amorphous Ga-Zn mixed oxide with a molar Ga-to-Zn ratio of 1:5, Zn atom (bonded to 4 O; to 3 O without the defect; 3.91 Å from the defect) at an O vacancy holding two H (charge 0; as two H on metals; the missing O was bonded to 1 Ga and 3 Zn; nearest metals Zn at 1.6 Å, Ga at 2.0 Å, Zn at 2.2 Å, Zn at 2.3 Å and Ga at 3.3 Å) by LAK on r2SCAN geometries (remark: such values missed their lab check; a learned potential made the glass) -> nuclear quadrupole coupling constant C_Q of ⁶⁷Zn -38.7 MHz
amorphous oxide with a metal composition of In:Ga:Zn = 1:1:4, Zn atom (neighbours O at 1.92, 2.00 and 2.12 Å; H at 1.63 Å; nearest metal Ga at 2.93 Å; 1.64 Å from the defect) at an O vacancy with one H 3.8 Å away (charge -1; as H on metal; the missing O was bonded to 1 In, 1 Ga and 2 Zn; the metals nearest to the vacant site are Zn at 1.6 Å, In at 1.6 Å, Zn at 2.1 Å, Zn at 2.4 Å and Ga at 2.9 Å) by LAK on r2SCAN geometries (remark: such values missed their lab check; a learned potential made the glass; it may ionize in a larger cell; metals trap two of the electrons, and in HSE06 such forms are almost never as stable as charge +1; the sign means little, as η is near 1) -> nuclear quadrupole coupling constant C_Q of ⁶⁷Zn 24.4 MHz, asymmetry ηQ of the quadrupole coupling tensor 0.88
amorphous In-Zn mixed oxide with a molar In-to-Zn ratio of 1:2, Zn atom (bonded to 4 O; 3.18 Å from the defect) at interstitial H (charge -1; as a hydroxyl; nearest metals Zn at 2.5 Å, Zn at 2.6 Å, Zn at 2.7 Å, Zn at 2.8 Å and Zn at 2.9 Å) by r2SCAN meta-GGA (remark: such values missed their lab check; a learned potential made the glass; it may ionize in a larger cell; metals trap two of the electrons, and in HSE06 such forms are almost never as stable as charge +1; includes a lasting rearrangement of the glass) -> nuclear quadrupole coupling constant C_Q of ⁶⁷Zn -3.8 MHz, asymmetry ηQ of the quadrupole coupling tensor 0.64
amorphous In-Ga-Zn oxide (In:Ga:Zn = 1:3:6), Zn atom (bonded to 4 O; 3.86 Å from the defect) at an O vacancy with one H 3.6 Å away (charge -1; as H on metal; the missing O was bonded to 4 Zn; the metals nearest to the vacant site are Zn at 1.6 Å, In at 1.6 Å, Zn at 1.9 Å, Zn at 3.3 Å and Zn at 3.5 Å) by r2SCAN meta-GGA (remark: such values missed their lab check; a learned potential made the glass; metals trap two of the electrons, and in HSE06 such forms are almost never as stable as charge +1) -> nuclear quadrupole coupling constant C_Q of ⁶⁷Zn 26.7 MHz, asymmetry ηQ of the quadrupole coupling tensor 0.06